r²SCAN gives Zr₅Ir₂In₄ (Pbam, No. 55) a plasma frequency of 2.87 eV, a rms Fermi velocity of 5.17 ×10⁵ m/s, a resistivity times mean free path of 32.6 ×10⁻¹⁶ Ω m², a lowest plasma frequency of 1.36 eV, a highest plasma frequency of 4.46 eV and a resistivity times mean free path along best axis of 14.3 ×10⁻¹⁶ Ω m².
r²SCAN predicts that La₂Ni₃ZnSi₄ (P-4m2, No. 115) has a plasma frequency of 4.36 eV, a rms Fermi velocity of 5.58 ×10⁵ m/s, a resistivity times mean free path of 14.9 ×10⁻¹⁶ Ω m², a lowest plasma frequency of 2.64 eV, a highest plasma frequency of 5.01 eV and a resistivity times mean free path along best axis of 11.4 ×10⁻¹⁶ Ω m².
r²SCAN gives Sc₆Rh₅Al₇ (P6₃/mcm, No. 193) a plasma frequency of 2.02 eV, a rms Fermi velocity of 2.40 ×10⁵ m/s, a resistivity times mean free path of 31.8 ×10⁻¹⁶ Ω m², a lowest plasma frequency of 1.75 eV, a highest plasma frequency of 2.48 eV and a resistivity times mean free path along best axis of 22.4 ×10⁻¹⁶ Ω m².
r²SCAN gives anti-CdI2-type Ti2O (P-3m1) a plasma frequency of 3.79 eV, a rms Fermi velocity of 4.64 ×10⁵ m/s, a resistivity times mean free path of 16.3 ×10⁻¹⁶ Ω m², a lowest plasma frequency of 3.19 eV, a highest plasma frequency of 4.76 eV and a resistivity times mean free path along best axis of 11.4 ×10⁻¹⁶ Ω m².